DFT results

At the LAK + Landauer transport level, the Ta-terminated rock-salt TaN(111) / CsCl-type RuAl(110) junction (listed from the bottom up, matched at 12:8 surface cells, strained by up to 2.2%, each crystal's close-packed rows turned from the last one's by 8°) (remark: the same calculation in r2SCAN missed its lab check on sharp joins of pure metals; an idealized interface; may not be converged) shows a specific resistance of 2.92 fΩ m², a mean electron reflection probability (incident from the lower TaN) of 83.3 %, a mean electron reflection probability (incident from the upper RuAl) of 79.4 % and a Landauer conductance per area of 0.2782 ×10¹⁵ S/m².

At the LAK + Landauer transport level, the metal/barrier/metal stack of bcc Mo(110), 15 atomic planes of Ta-terminated NaCl-structure TaN(111), and bcc Mo(110) (listed from the bottom up, matched at 6:5:6 surface cells, strained by up to 0.9%, each crystal's close-packed rows turned from the last one's by 19° then 19°) (remark: the same calculation in r2SCAN missed its lab check on sharp joins of pure metals; an idealized interface; a layer is distorted or partly rebuilt) shows a specific resistance of 3.14 fΩ m², a mean electron reflection probability of 77.7 % and a Landauer conductance per area of 0.2476 ×10¹⁵ S/m².

At the PBEsol + Landauer transport level, the bcc Mo(110) / Zr-terminated P6/mmm Zr4Al3(10-10) junction (listed from the bottom up, matched at 12:3 surface cells, strained by up to 2.9%, close-packed rows parallel) (remark: the same calculation in r2SCAN missed its lab check on sharp joins of pure metals; an idealized interface) shows a specific resistance of 3.62 fΩ m², a mean electron reflection probability (incident from the lower Mo) of 84.4 %, a mean electron reflection probability (incident from the upper Zr4Al3) of 50.4 % and a Landauer conductance per area of 0.1859 ×10¹⁵ S/m².

At the PBEsol + Landauer transport level, the (132) twin boundary in C54 TiSi2 (with a the shortest axis and c the longest) (remark: the same calculation in r2SCAN missed its lab check on pure metals' clean boundaries) shows a specific resistance of 2.19 fΩ m², a mean electron reflection probability of 57.8 % and a Landauer conductance per area of 0.2640 ×10¹⁵ S/m².

According to LAK + Landauer transport, the Σ25 (710)[001] symmetric tilt grain boundary in rock-salt TiN (remark: the same calculation in r2SCAN missed its lab check on pure metals' clean boundaries) has a specific resistance of 1.63 fΩ m², a mean electron reflection probability of 65.2 % and a Landauer conductance per area of 0.3995 ×10¹⁵ S/m².

According to LAK + Landauer transport, the fcc Ir(111)/C (6.9 atoms/nm²)/fcc Ir(111) interface (listed from the bottom up, close-packed rows parallel, the two leads aligned) (remark: the same calculation in r2SCAN missed its lab check on sharp joins of pure metals; an idealized interface) has a specific resistance of 0.677 fΩ m², a mean electron reflection probability of 55.7 % and a Landauer conductance per area of 0.8233 ×10¹⁵ S/m².

According to PBEsol + Landauer transport, the (111)[1-10] symmetric tilt grain boundary in θ-CuAl2 (remark: the same calculation in r2SCAN missed its lab check on pure metals' clean boundaries; may include another fault beside the boundary; a lower structure may exist) has a specific resistance of 0.788 fΩ m², a mean electron reflection probability of 44.2 % and a Landauer conductance per area of 0.5605 ×10¹⁵ S/m².

According to PBEsol + SOC + Landauer transport, the (1 1 10)[1-10] symmetric tilt grain boundary in C11b WSi2 (remark: the same calculation in r2SCAN missed its lab check on pure metals' clean boundaries; sensitive to the cell, as the crystal has few channels) has a specific resistance of 7.64 fΩ m², a mean electron reflection probability of 54.9 % and a Landauer conductance per area of 0.07184 ×10¹⁵ S/m².

According to PBEsol + Landauer transport, the NiAl(110)/C/NiAl(110) sandwich (CsCl-type NiAl, 6.9 C atoms per nm²) (listed from the bottom up, close-packed rows parallel) (remark: the same calculation in r2SCAN missed its lab check on sharp joins of pure metals; an idealized interface; a lower structure may exist) has a specific resistance of 0.713 fΩ m², a mean electron reflection probability of 42.4 % and a Landauer conductance per area of 0.5944 ×10¹⁵ S/m².

At the PBEsol + Landauer transport level, the Σ73 (981)[-111] symmetric tilt grain boundary in fcc Cu (remark: the same calculation in r2SCAN missed its lab check; may include another fault beside the boundary; a lower structure may exist; may depend on the cell's size; the boundary changed form in its last relaxation) shows a specific resistance of 0.0554 fΩ m², a mean electron reflection probability of 6.09 % and a Landauer conductance per area of 1.100 ×10¹⁵ S/m².

At the PBEsol + Landauer transport level, the CsCl-type NiAl(110) / about 10 Å of melt-quenched Ti2ON / CsCl-type NiAl(110) junction (the lowest in energy of 3 small samples, listed from the bottom up, close-packed rows parallel) (remark: the same calculation in r2SCAN missed its lab check on sharp joins of pure metals; a learned potential made the glass; its magnetic state is unsure) shows a specific resistance of 3.98 fΩ m², a mean electron reflection probability of 80.6 % and a Landauer conductance per area of 0.2027 ×10¹⁵ S/m².

At the r2SCAN + Landauer transport level, the stack of bcc niobium (110) topped by hcp ruthenium (0001) (listed from the bottom up, matched at 9:11 surface cells, strained by up to 0.1%, each crystal's close-packed rows turned from the last one's by 5°) (remark: this method missed its lab check; an idealized interface) shows a specific resistance of 0.714 fΩ m², a mean electron reflection probability (incident from the lower Nb) of 58.2 %, a mean electron reflection probability (incident from the upper Ru) of 53.7 % and a Landauer conductance per area of 0.7829 ×10¹⁵ S/m².